We ran r²SCAN on a Fe atom occupying a Hf lattice site (FeHf) in monoclinic HfO₂ (net spin 5 μB at charge +1 and 4 μB at charge 0) (remark: the spin is unsure; one charge would lose its carrier to a band; the host also self-traps holes; from an extrapolated curve; such barriers missed their lab check, and real ones can be far lower) and found that its classical hole-capture energy barrier from the crossing of the configuration-coordinate curves, initial charge 0 is 0.20 eV and its Marcus hole-capture barrier, q = 0 is 0.22 eV.